Simulation summary

Within r2SCAN+rVV10, hexagonal Al₅C₃N(0001) on top of tetragonal InGaAs₂(112) [zincblende (110)] is found to have a work of separation (WoS) of 0.42 J/m^2, a closest atomic contact across the interface of 2.51 Å and a dipole-induced potential shift at the interface of -0.36 eV.
largely disordered Tl₃Ti deposited on a-HfO₂, with 7 interfacial O atoms per nm² was studied in DFT (r2SCAN) (remark: a learned potential made the glass; this method failed its lab check), where its effective work function of the metal on the dielectric equals 4.389 eV.
the junction between Cd₀.₁₈₇₅Mg₀.₈₁₂₅S and germanium on Ge(110) was studied in HSE06 + SOC (remark: this method failed a lab check: barrier for electrons), where its CBO (Ge − Cd₀.₁₈₇₅Mg₀.₈₁₂₅S) equals -0.307 eV.
Within r2SCAN+rVV10, hexagonal vanadium aluminum carbide (0001) on top of orthorhombic Y₃TaO₇(110) (remark: this method failed a lab check: work of separation) is found to have a work of separation (WoS) of 2.52 J/m^2.
Within DFT (r2SCAN), InNb deposited on a-SiO₂ (remark: a learned potential made the glass) is found to have an effective work function of the metal on the dielectric of 4.070 eV, a work function of the separated electrode of 4.257 eV and a work per unit area to separate the interface without relaxation of 0.043 J/m^2.
barium sulfate (001) (baryte type) covered by silver(001) was studied in r2SCAN+rVV10, where its equilibrium interface separation d_eq equals 2.33 Å.
Within r2SCAN+rVV10, ceria(111) (fluorite type) covered by zinc(0001) is found to have an equilibrium interface separation d_eq of 2.29 Å.
an orthorhombic antimony selenide (100)/tetragonal silver indium sulfide (110) heterostructure was studied in r2SCAN+rVV10 with HSE06 band edges, where its VBO (Sb₂Se₃ − AgInS₂) equals 0.14 eV and its CBO (Sb₂Se₃ − AgInS₂) equals 0.02 eV.